DFT results

compound & space group & system & theory & result \\
\hline
aluminum nitride & - & complex of Sc at the Al position and an Al vacancy, charge -2, spin 1/2, about C1 symmetry, nucleus: N with 4 Al at 1.88 to 1.90 Å, 2.89 Å from the atom with the most spin & HSE & isotropic hyperfine parameter A$_{iso}$ of ¹⁴N 4.01 MHz; dipolar hyperfine coupling T of ¹⁴N (A∥ = A$_{iso}$ + 2T) 1.91 MHz; e²Qq/h (¹⁴N) 0.05 MHz; Voronoi spin population of the atom 0.032 electrons; spin-up minus spin-down s occupation in the atom's PAW sphere 0.002 electrons; p-orbital spin population in the atom's PAW sphere 0.023 electrons \\
BN & F-43m & Co on B's site, charge 0, spin 1, about Cs symmetry, nucleus: N with 3 B at 1.51 to 1.55 Å and 1 Co at 1.78 Å, 1.78 Å from the atom with the most spin, mean of 2 alike & HSE & isotropic hyperfine parameter A$_{iso}$ of ¹⁴N 2.93 MHz; dipolar hyperfine coupling T of ¹⁴N (A∥ = A$_{iso}$ + 2T) 2.12 MHz; e²Qq/h (¹⁴N) -0.95 MHz; asymmetry of the EFG tensor 0.40; Voronoi spin population of the atom 0.060 electrons; spin-up minus spin-down s occupation in the atom's PAW sphere 0.002 electrons \\
wurtzite GaN & P63mc & Li on Ga's site next to O on N's site, charge 0, spin 1/2, about Cs symmetry, nucleus: N with 3 Ga at 1.94 Å, with the most spin & HSE & isotropic hyperfine parameter A$_{iso}$ of ¹⁴N 28.7 MHz; dipolar hyperfine coupling T of ¹⁴N (A∥ = A$_{iso}$ + 2T) 36.3 MHz; e²Qq/h (¹⁴N) 4.39 MHz; asymmetry of the EFG tensor 0.02; Voronoi spin population of the atom 0.785 electrons; spin-up minus spin-down s occupation in the atom's PAW sphere 0.020 electrons \\